DFT results

Formula; Space group; Method; Result; observed
ordered Mg0.5Hg0.25Zn0.25S; No. 156; r²SCAN; "cell parameter a 3.995 Å; c 13.12 Å; crystallographic density Dx 4.055 g cm⁻³; mean nearest-neighbor separation 2.424 Å; minimum distance from Hg to its nearest neighbors 2.536 Å; longest Hg–neighbour distance in the first coordination sphere 2.538 Å"; -
MoPt3; No. 123; GGA-PBEsol; "cell parameter a 2.742 Å; c 7.950 Å; crystallographic density Dx 18.92 g cm⁻³; mean nearest-neighbor separation 2.727 Å"; a = 3.897, c = 3.936 Å